First-principles data

compound, space group, case, functional, remark, result
sphalerite-type cadmium telluride, -, "Ni substituting for Cd (Ni(Cd)), total magnetization (μB): 2 for q = 0, 1 for q = -1", HISS, such values missed their lab check, emission width at 0 K (electron capture at charge 0) 0.11 eV; emission width at 0 K (hole capture at charge -1) 0.11 eV
bilayer of MoSiGeN4 (N-Si-N-Mo-N-Ge-N from the bottom) on MoSiGeN4 (N-Ge-N-Mo-N-Si-N from the bottom) midway between AbBcBbA BcCaCcB and AbBcBbA CaAbAaC stacking, -, "stacking written from the bottom layer up, anion sites capitalized", HSE06-D3(BJ) on r²SCAN+rVV10 geometries, "not checked against measurements; sensitive to the layer spacing, which this method didn't relax", energy relative to AbBcBbA BcCaCcB stacking 19.02 meV per unit cell
"ZrO2:Lu (Pca2₁, 6.25% cation-site substitution, 1.56% of O sites vacant for charge balance)", -, "(111) thin film, in-plane biaxial strain 0%, one Zr30Lu2O63 quasirandom supercell, homogeneous ferroelectric switching along the polar/spacer layer-exchange path", PBEsol, the same calculation in r2SCAN+rVV10 missed its lab check; real films switch at far lower fields, intrinsic coercive field from the path's steepest slope (forward) 7.8 MV/cm; intrinsic coercive field from the path's steepest slope (backward) 6.7 MV/cm
α-cristobalite SiO2(101) with a single-silanol surface concentration of 4.9 × 10¹⁴ cm⁻², -, "reaction Y-O-H* + SiCl4 → Y-O-SiCl3* + HCl (next cycle's ligand exchange; following O-H* + YCp3 → O-Y(C5H5)2* + CpH and then O-Y(C5H5)2* + H2O → O-Y(C5H5)(OH)* + CpH and then O-Y(C5H5)(OH)* + H2O → O-Y(OH)2* + CpH; the grafted Y is bonded to three O and one OH of the surface), simulation box cross-sectional area: 1.63 nm2", rev-vdW-DF2//r²SCAN+rVV10, "r2SCAN+rVV10 missed its lab check on barriers; a barrierless path may exist; a higher saddle may lie on the way; a surface group had already gained or lost an atom, unlike in the equation; the starting fragment isn't quite the equation's", "activation barrier (from the adsorbed state) 0.61 eV; transition-state energy (relative to the separated reactants) -0.40 eV; reverse barrier (from an intermediate) 1.19 eV; overall barrier (largest rise from any state to a later one, desorption included) 0.62 eV"
clean TiN(100), -, "C atom (bonded to H, 2 C and Co) of intact adsorbed CoCp(CO)2, adsorbed at a surface density of 0.86 × 10¹⁴ per cm²", PBEsol ΔSCF on r²SCAN+rVV10 geometries, "not checked against measurements; partly dissociated, with a bond stretched by over 18%", "core-level C 1s binding-energy shift (relative to C bonded to H, 2 C and Co in gaseous CoCp(CO)2, after adding the adsorbate-free surface's work function) -3.57 eV"
missing arsenic atom near the interface of Al0.25Ga0.75As coherently grown on GaAs(001), -, "in the Al0.25Ga0.75As, 7.8 Å away from interface 2, site bonded to 1 aluminum and 3 gallium atoms", HSE06, one site in one model; one charge is only metastable; this method missed its lab check, mass-weighted displacement ΔQ between the charge states (+3/+1) 13.1 amu^½ Å
bilayer of GaSe-type GaInS2 (S-Ga-In-S from the bottom) on GaSe in AbbA BaaB stacking, -, "stacking listed bottom to top, anions in uppercase, layers strained to a common in-plane lattice constant", HSE06 on r²SCAN+rVV10 geometries, not checked against measurements, valence band maximum relative to the vacuum above (at 0.14 of the way from Γ to K) -6.585 eV; share of the valence band maximum on layer 1 from the bottom 72 %; share of the valence band maximum on layer 2 from the bottom 28 %; conduction band minimum relative to the vacuum above (at Γ) -4.306 eV; share of the conduction band minimum on layer 1 from the bottom 10 %; share of the conduction band minimum on layer 2 from the bottom 90 %
tetragonal diplatinum silicide, "I4/mmm, #139", "freestanding NW (wire axis ∥ [110], D = 0.92 nm), Pt16Si8 per period, 24 atoms in total", r2SCAN, not checked against measurements, excess energy over the bulk crystal (0 K) 0.735 eV/atom; excess energy per nominal surface area (0 K) 1.75 J/m²
HfAl2O5 (amorphous), -, "reaction Hf-O + NH3 → Hf-NH2 + H-O of one molecule with one Hf-O bond, at one 1.95 Å bond selected for a low transition-state energy, attacked Hf coordinated by 6 O, leaving O by 1 Al and 1 Hf, Hf–O–Al angle 161°", PBE0-D3(BJ) on r²SCAN+rVV10 geometries, not checked against measurements; a learned potential made the glass; other bonds change too; the search is unsure in glasses with a metal; includes a lasting rearrangement of the glass, energy of the molecule beside the bond before it reacts (relative to the free gas and the empty glass) 0.76 eV
Zn_Hf near the a-HfO2/a-In3GaZn2O8 interface, -, "2.5 Å inside a-HfO2 from interface #2, 7 oxygen neighbours, Fermi level at the amorphous In3GaZn2O8 VBM, relative to bulk hcp Zn and hcp Hf", HISS, one site in one model; a hybrid's energy for a metal is a doubtful reference; not checked against measurements, formation energy (charge -1) 12.58 eV; formation energy (charge -2) 13.98 eV
monoclinic Al8Mo3, "C2/m, #12", "C–vacancy defect pair (C(i)–V(Al)), V_Al on Wyckoff 4i with nearest neighbor Al at 2.65 Å, β = 101°", r2SCAN, -, relaxation volume (220-site supercell) 3.1 Å³; distance from the defect atom to the nearest Al atom 1.92 Å; distance from the C defect atom to the center of the vacant site 2.10 Å
YAG (Y3Al5O12), Ia-3d, Ga on Y's site, DD-RSH-CAM, the carriers may be the host's own; a charge may not be stable; a further charge may be stable, highest stable charge 2 e
OH-terminated α-Al2O3(0001) with 15.3 bridging OH nm⁻², -, "band of the Ru-C stretch of C bonded to three C and Ru (mixed with the antisymmetric Ru-C stretch of CH bonded to two C and Ru; one mode per cell) at the reacting site after the step O-H* + Ru(EtCp)2 → O-Ru(EtCp)* + EtCpH, computational cell 1.4 nm² in area", rev-vdW-DF2, the product may have lower forms, mean length of the stretching bonds 2.115 Å
"initially bare Si(111), with adatoms and rest atoms (2×2), after adsorbing 2.6 I per nm²", -, "removal of one surface atom as SiI2(g), 1.53 nm² cell", HSE06//r²SCAN+rVV10, "not checked against measurements; a rebuilt layer, which a real surface needn't reach; an upper bound", "removal energy (at the easiest site found, with any ligands taken from the surface) 4.30 eV"
decomposition of surface-bound CF3C(O)CC(CF3)O to surface-bound CF2C(O)CC(CF3)O and fluorine adatom on Rh(100), -, -, r²SCAN+rVV10//rev-vdW-DF2, the same calculation in rev-vdW-DF2 missed its lab check, activation barrier from the adsorbed reactant 1.01 eV
amorphous In-Ga-O with In:Ga = 3:1, -, "O atom (bonded to 4 In at 2.15 to 2.20 Å), pristine, quenched model 8", r²SCAN with semicore states, such values missed their lab check; a learned potential made the glass, quadrupole coupling C_Q of ¹⁷O 1.20 MHz
gas-phase ion-pair formation e⁻ + NbF4(NEtMe) → NbF3(NEtMe)⁺ + F⁻ + e⁻, -, -, B2GP-PLYP-D3(BJ)//ωB97X-D3(BJ), not checked against measurements, thermochemical threshold energy at 0 K 8.67 eV
AlN(0001) with 0.75 ML F (relative to top-layer Al) and 2.0 HF nm⁻² adsorbed, -, "removal of one surface atom as AlF3(g), periodic surface cell, 1.00 nm² in area", rev-vdW-DF2//r²SCAN+rVV10, "not checked against measurements; a rebuilt layer, which a real surface needn't reach; an upper bound; the polar slab has an unscreened field", "removal energy (at the easiest site found, with any ligands taken from the surface) 4.75 eV"
bixbyite indium oxide, -, "Mg–Zn defect pair (Mg(In)–Zn(In)), charge -1, spin 1/2, on the In site with 6 O at a mean 2.18 Å and the In site with 6 O at a mean 2.19 Å, about C1 symmetry, nucleus: Mg with 6 O at 2.10 to 2.18 Å, part of the defect, 2.18 Å from the atom with the most spin", HSE06, this charge is never the stable one; the isotropic part lacks core polarization, principal ²⁵Mg hyperfine value (smallest in size) 1.55 MHz; principal ²⁵Mg hyperfine value (middle in size) 2.29 MHz; principal ²⁵Mg hyperfine value (largest in size) 2.30 MHz
clean rutile TiO2(110), -, "surface O atom (bonded to Mo of the adsorbate; 2.1 Å above the adsorbate-free surface's top heavy atom) beside reacted MoF6 (split into F4MoO (with O from the slab, on O and Ti) and 2 × F (on Ti)), adsorbed at a surface density of 0.87 × 10¹⁴ per cm²", HSE06 ΔSCF on r²SCAN+rVV10 geometries, "its lab check passed, but had no case like this; other products may be lower", "core-level O 1s binding energy (from the vacuum level of the adsorbate-free surface, calibrated to one measured line) 536.65 eV; core-level O 1s binding-energy shift (relative to the substrate's own line) 0.51 eV"
HfO2, Pca21, "Al on Hf's site next to Ta on Hf's site, charge +1, spin 1/2, about C1 symmetry, nucleus: Hf with 7 O at 2.02 to 2.46 Å, 2.46 Å from the atom with the most spin", r²SCAN on HSE06 geometries, the electron may be partly the host's own; the isotropic part lacks core polarization, isotropic ¹⁷⁷Hf hyperfine coupling a -9.38 MHz; axial ¹⁷⁷Hf hyperfine coupling b (A∥ = a + 2b) 0.36 MHz
Nb/N co-doped BaTiO3 perovskite (1 Nb replacing Ti and 1 N replacing O per 8 f.u.), -, "lowest-energy configuration found, zero stress, space group Cm, pseudocubic axes with a ≤ b ≤ c", PBEsol on r²SCAN+rVV10 geometries, not checked against measurements, mean Born effective charge of Ba along a 2.79 e; mean Born effective charge of Ba along b 2.79 e; mean Born effective charge of Ba along c 2.81 e; mean Born effective charge of Ti along a 6.32 e; mean Born effective charge of Ti along b 6.32 e; mean Born effective charge of Ti along c 5.75 e
amorphous In-Ga-Zn oxide (In:Ga:Zn = 1:3:6), -, "Ga atom (bonded to 4 O; 3.98 Å from the defect) at an O vacancy (charge +2; the missing O was bonded to 2 Ga and 2 Zn; nearest metals Zn at 2.1 Å, Ga at 2.5 Å, Zn at 2.5 Å, Ga at 3.3 Å and Ga at 3.3 Å)", LAK on r²SCAN geometries, such values missed their lab check; a learned potential made the glass; includes a lasting rearrangement of the glass, quadrupole coupling C_Q of ⁷¹Ga 16.7 MHz
rutile germanium dioxide, "P42/mnm, #136", "Ag substituting for Ge (Ag(Ge)), total magnetization (μB): 2 for q = -1, 1 for q = -2", HISS, such values missed their lab check, emission width at 0 K (hole capture at charge -2) 0.62 eV
CoH(tmeda)Cl + SiHCl3 product channel of the gas-phase Co(tmeda)Cl2 + SiH2Cl2 reaction, -, tmeda: tetramethylethylenediamine, PBE0-D3(BJ)//ωB97X-D3(BJ), not checked against measurements; the saddle lies below the separated products, "activation enthalpy at 298 K (from separated reactants, quartet path) 56.9 kJ/mol"
first-order saddle point along the gas-phase oxidative-addition pathway from Pt(CH3)2(CO)2 + CH3OH to PtH(CH3O)(CH3)2(CO)2, -, on the singlet surface, ωB97X-D3(BJ), -, magnitude of the imaginary frequency 1277 cm-1; total Hirshfeld charge on the first reactant's atoms 0.18 e
SiH3CH3* → SiH2CH3* + H* on the Si-terminated TaSi2(10-12) surface with 7.9 CH3O/nm² preadsorbed, -, slab area 1.53 × 10⁻¹⁴ cm² per cell, RPBE//rev-vdW-DF2, "the layer has a lower arrangement that the search missed; the surface itself rearranges; counts from the reactant's rearranged layer; the top may be too high, as its layer is in a higher form than the reactant's; the search may have missed a lower arrangement of the layer; may include a further rebuilding of the surface; the barrier may be far too high, as the top wasn't joined to the reactant; any barrier to entering the layer is left out; no saddle, as the path falls straight to the products", energy of the proposed path's top relative to the gas-phase reactant 1.66 eV
β-Si3N4(0001) with surface densities of 6.0 nm⁻² for NH2 and 6.0 nm⁻² for NH, -, "band of the rock of NH2 bonded to Si (one mode per cell) at the reacting site before the step N-HfCl2(NH2)* + NH3 → N-HfCl(NH2)2* + HCl (earlier: HfCl4 binds at N-H and loses Cl as HCl, then NH3 replaces the grafted group's Cl with NH2, releasing HCl), computational cell 1.5 nm² in area", PBEsol, "not checked against measurements; less sure, as it couples to atoms that were held; rough, from few k-points", "infrared intensity (per cell, summed over both in-plane directions) 98 km/mol"
reaction ZrCp2Cl2* → ZrCpCl2* + (Cp)* on Si-terminated ZrSi2(021) (axes c < a < b), -, -, RPBE//rev-vdW-DF2, "the barrier may be far too high, as the path may not begin at the reactant's lowest pose; the saddle is mainly another motion than the bond's breaking", energy of the transition state relative to the gas-phase reactant 1.68 eV
clean Al(111), -, "Si atom (in SiH3; bonded to 3 H, and to Al of the surface) of the adsorbed product of the step SiH4 → SiH3* + H*, adsorbed at a surface density of 0.91 × 10¹⁴ per cm²", r²SCAN ΔSCF on r²SCAN+rVV10 geometries, not checked against measurements; the product may have lower forms, "core-level Si 2p3/2 binding-energy shift (relative to Si bonded to 4 H in gaseous SiH4, after adding the adsorbate-free surface's work function) -3.83 eV; initial-state part of the Si 2p3/2 shift (relative to Si bonded to 4 H in gaseous SiH4, after adding the adsorbate-free surface's work function) -0.52 eV; final-state (screening) part of the Si 2p3/2 shift (relative to Si bonded to 4 H in gaseous SiH4, after adding the adsorbate-free surface's work function) -3.31 eV"
a-InGaZnO (In:Ga:Zn = 3:1:1), -, "Zn atom (bonded to 5 O; to 4 O without the defect; 3.97 Å from the defect) at interstitial H (charge -1; as H on metal; nearest metals Zn at 1.6 Å, Ga at 1.8 Å, In at 3.1 Å, In at 3.3 Å and In at 3.3 Å)", LAK on r²SCAN geometries, such values missed their lab check; a learned potential made the glass; usually not the lowest form at this charge, quadrupole coupling C_Q of ⁶⁷Zn 18.6 MHz
gaseous MoCl2(CO)2, -, name: dicarbonyldichloromolybdenum, G0W0@ωB97X-D3(BJ)//ωB97X-D3(BJ), not checked against measurements, "binding energy of occupied level 1 (counted from the highest, with levels of like energy grouped) 8.8 eV; binding energy of occupied level 2 (counted from the highest, with levels of like energy grouped) 9.2 eV; binding energy of occupied level 3 (counted from the highest, with levels of like energy grouped) 9.8 eV; binding energy of occupied level 4 (counted from the highest, with levels of like energy grouped) 11.8 eV; binding energy of occupied level 5 (counted from the highest, with levels of like energy grouped) 12.0 eV; binding energy of occupied level 6 (counted from the highest, with levels of like energy grouped) 12.3 eV"